Simulation summary

| formula | symmetry | case | theory | remark | surface energy [J/m2] |
|---|---|---|---|---|---|
| WV | Pm-3m, cubic | (211) surface plane | DFT-r2SCAN | - | 3.43 |
| AlWO4 | P21/c | (110) surface | r2SCAN+U | - | 1.46 |
| WMgNa4N4 | I222, orthorhombic | (110) surface plane | DFT-r2SCAN | - | 0.74 |
| Hf2TaAlC2 | P63/mmc | (0001) surface | DFT-r2SCAN | - | 2.14 |
| Ir2Ru6V | Cmcm, orthorhombic | (001) surface plane | DFT-r2SCAN | - | 2.74 |
| SnO5S | Pnna, orthorhombic | (011) surface plane | DFT-r2SCAN | may be polar | 0.84 |
| Au3CuTi4 | Pmma, orthorhombic | (010) surface plane | DFT-r2SCAN | - | 1.69 |
| Sr23SiO24 | Cm, monoclinic | (100) surface plane | DFT-r2SCAN | may be polar | 0.60 |
| Sn3Mg2Se5S3 | P213, cubic | (110) surface plane | r2SCAN+rVV10 | - | 0.53 |
| Co4Fe3Si | Im-3m, cubic | (110) surface plane | DFT-r2SCAN | - | 2.52 |
| Be2GeO4 | R-3 | (3-1-21) surface | DFT-r2SCAN | - | 1.54 |
| BaCdH4 | Pnma | (001) surface | DFT-r2SCAN | - | 0.34 |
| YLa31CTe23 | P1, triclinic | (1-11) surface plane | r2SCAN+rVV10 | - | 0.91 |
| 6H-AlN | - | (21-30) surface plane | DFT-r2SCAN | - | 2.71 |
| AlRhO2 | R-3m | (01-12) surface | DFT-r2SCAN | - | 1.44 |
| AlGa2Hf | P4/mmm, tetragonal | (212) surface plane | DFT-r2SCAN | - | 1.04 |